First-principles data

| Formula | Symmetry | Functional | Computed minimum direct band gap [eV] |
|---|---|---|---|
| BC2NaO6 | C2, No. 5 | HSE06 | 8.21 |
| Hf2O8SbY | P1, No. 1 | HSE06 | 5.18 |